MoP (space group P-6m2), interstitial Cd; RPBE on r²SCAN geometries (remark: not checked against measurements; it pushes an atom of P off its site); dissolution energy of Cd, referenced to bulk Cd 7.74 eV
hexagonal Pd2Si (space group P-62m, No. 189), Ag_i; r²SCAN (remark: not checked against measurements); dissolution energy of Ag, referenced to bulk Ag 0.88 eV
amorphous Si4O5N2 with one added Ti atom, charge state 0, averaged over the lowest-energy site in each cell; DD-PBE0 on r²SCAN geometries (remark: not checked against measurements; a learned potential made the glass); solution energy relative to a free titanium atom -3.67 eV
SnO2 glass, one H2O molecule, most favorable site in one cell, center to nearest glass atom 2.27 Å before insertion, shortest contact after insertion 1.40 Å for H–O; rev-vdW-DF2 on r²SCAN+rVV10 geometries (remark: not checked against measurements; a learned potential made the glass; for the intact gas, which may also react with the glass); incorporation energy relative to the isolated gas species (negative if bound) -0.46 eV